[DFT-r2SCAN] BaTi4O9 in Pmmn, orthorhombic, one barium and one titanium atom with their lattice sites swapped, charge: 0 (remark: ends as another defect, in which an exchanged atom lies far from the site that it was given): total energy change on exchanging the positions of two nearby atoms = 3.01 eV
[DFT-r2SCAN] CaCu2O3 in Pmmn, orthorhombic, one calcium and one copper atom with their lattice sites swapped, charge: 0: total energy change on exchanging the positions of two nearby atoms = 1.37 eV